Computed values

Q: What does mBEEF give for the (110) tetragonal TiVC surface (I4_1md) (4.3 Å film) (remark: doubtful: it includes the strain energy of another functional's geometry)?
A: The surface energy σ is 1.95 J m-2.